{"formula": "LiAg", "sg": "R-3m", "case": "1 + 1 superlattice", "observed": "LiAg (CsCl type, Pm-3m): density = 5.99 g/cm³", "xc": "DFT-PBEsol", "calculated density [g/cc]": 6.060, "⟨d_NN⟩ [Å]": 2.776, "lattice parameter a [Å]": 2.850, "unit-cell edge length c [Å]": 13.42, "average nearest-neighbor distance around Li (CN = 12) [Å]": 2.813, "average nearest-neighbor distance around Ag (CN = 12) [Å]": 2.813}
{"formula": "trigonal SnTaC2", "sg": "P3m1", "case": "(4+4) SL", "xc": "DFT-PBEsol", "calculated density [g/cc]": 9.077, "⟨d_NN⟩ [Å]": 2.107, "lattice parameter a [Å]": 3.485, "unit-cell edge length c [Å]": 22.52, "average nearest-neighbor distance around Ta (CN = 4) [Å]": 2.095, "average nearest-neighbor distance around Sn (CN = 4) [Å]": 2.161}
{"formula": "orthorhombic Pt2La2SiGe", "sg": "Pmm2", "case": "(2+2) SL", "xc": "DFT-r2SCAN", "calculated density [g/cc]": 9.409, "⟨d_NN⟩ [Å]": 2.707, "lattice parameter a [Å]": 4.271, "unit cell dimension b [Å]": 4.279, "unit-cell edge length c [Å]": 14.84, "average nearest-neighbor distance around Ge (CN = 3) [Å]": 2.511}
{"formula": "tetragonal Cu3TeSe", "sg": "P4mm", "case": "(1+1) SL", "xc": "DFT-PBEsol", "calculated density [g/cc]": 7.652, "⟨d_NN⟩ [Å]": 2.484, "lattice parameter a [Å]": 3.921, "unit-cell edge length c [Å]": 5.607, "average nearest-neighbor distance around Te (CN = 5) [Å]": 2.715, "average nearest-neighbor distance around Se (CN = 5) [Å]": 2.429}